1. isolated slab with 5 metal-atom layers built from bulk ferroelectric Pca21 Hf0.5Zr0.5O2 in the (111) orientation, [001] polar axis, alternating Hf/Zr cation planes, OH⁻ adsorption on the positive face and H⁺ adsorption on the negative face, 1 of each per 91 Å² (1×2) cell: one-shot HSE06 on r2SCAN+rVV10 orbitals and geometries (remark: not checked against measurements; sensitive to the arrangement of H; the k-mesh can miss a band edge) IE (positive polar face) 6.72 eV, ionization potential of the negatively polarized surface 7.44 eV, EA (positive polar face) 1.97 eV, E_vac − E_CBM at the negative polar face 2.68 eV, calculated E_g (counting any surface states) 4.75 eV
2. free-standing (201) slab of antipolar orthorhombic (Pbca) HfO2 with 3 cation layers, indices in the a, b, c = 10.0, 5.2, 5.0 Å setting, adsorbate-free: r2SCAN+rVV10 (remark: not checked against measurements; the film left that phase as it relaxed, and what it became depends on the search; the k-mesh can miss a band edge) ionization energy averaged over both surfaces 6.92 eV, electron affinity χ (two-surface average) 2.37 eV, calculated E_g (counting any surface states) 4.55 eV
3. a free-standing (111) film of 5 cation layers cut from polar orthorhombic (Pca21) ZrO2, polar axis c, with 4 H2O taken up on each face per 46 Å² cell: one-shot HSE06 on r2SCAN+rVV10 orbitals and geometries (remark: not checked against measurements; some molecules are loosely bound and turn easily; sensitive to the arrangement of H; the k-mesh can miss a band edge) IE (positive polar face) 5.38 eV, ionization potential of the negatively polarized surface 8.46 eV, EA (positive polar face) 0.83 eV, E_vac − E_CBM at the negative polar face 3.90 eV, calculated E_g (counting any surface states) 4.56 eV
4. isolated TiO2(001) slab of 6 cation layers cleaved from bulk anatase (I41/amd), 2×2 cell, with 3 × (O replaced by 2 F) on each face per 57 Å² cell: r2SCAN+rVV10 (remark: not checked against measurements; the k-mesh can miss a band edge) ionization energy averaged over both surfaces 8.99 eV, electron affinity χ (two-surface average) 6.41 eV, calculated E_g (counting any surface states) 2.58 eV